Calculated properties

Task: estimate the RPA@r2SCAN result for AlAs2B3P2 (space group No. 35).
Answer: formation energy -0.17 eV per atom

Q: What does PET-OMat-S (machine-learned potential) give for the Mg-Zr compound Mg3Zr (space group No. 123)?
A: The cell volume per atom is 22.2 Å^3/atom.

Task: estimate the GAM result for Al5Bi2PSb2 (space group No. 160) (remark: without LO-TO splitting).
Answer: ω_max(Γ) 399 1/cm

Task: estimate the PBEsol result for cesium potassium silver antimonide (CsKAgSb) (space group No. 11) ((001) in-plane biaxial strain of -2.4%) (remark: without LO-TO splitting).
Answer: ω_max(Γ) 198 1/cm

Task: estimate the LAK result for strontium palladium phosphide (SrPd2P2) (space group No. 123).
Answer: density of electronic states g(E) within roughly 0.2 eV on either side of the Fermi level 0.331 states/eV per atom

Task: estimate the PBEsol result for L12 ZrIr3 (space group Pm-3m).
Answer: formation energy -0.74 eV per atom

Q: What does LDA give for SSeSn3Te (space group No. 107)?
A: The calculated energy band gap is 0.28 eV.

Q: What does LAK give for titanium molybdenum indium carbide (TiMoInC) (space group No. 186)?
A: The formation energy is -0.43 eV per atom.